First-principles data

formula; space group; functional; result
Bi2BaO4; R-3m, No. 166; r2SCAN+rVV10 shifted to the HSE06 gap; "refractive index at 589 nm (across c) 2.32; refractive index at 589 nm (along c) 2.14"
PtFe3P4; Pm, No. 6; DFT-r2SCAN; "plasma frequency 2.70 eV; rms Fermi velocity 4.63 ×10⁵ m/s; resistivity times mean free path 32.1 ×10⁻¹⁶ Ω m²; lowest plasma frequency 2.07 eV; highest plasma frequency 3.16 eV; resistivity times mean free path along best axis 21.8 ×10⁻¹⁶ Ω m²"
PtRaPoO6; P312, No. 149; DFT-r2SCAN; "energy above hull 0.0 meV/atom; cohesive energy 4.26 eV/atom; density 7.90 g/cm³; formation energy with spin-orbit coupling -1.263 eV/atom"
LaIn; P4/mmm; DFT-r2SCAN; "colour CIELAB (L*) 82; colour CIELAB (a*) -2; colour CIELAB (b*) 2; colour CIELAB (C*) 3"
UTm2Sr3P6; C2/m, No. 12; r2SCAN+rVV10; energy of formation -1.46 eV/atom
C10H14MnN8O2; P-1, No. 2; r2SCAN+rVV10; mean spins with what they induce (Mn) 5 μB
AlGaZnTe3Se; P1, No. 1; r2SCAN+rVV10; distance to the next valence band 0.02 eV
ZrF4; P4_2/m, No. 84; DFT-r2SCAN; r2SCAN gap without the coupling 5.83 eV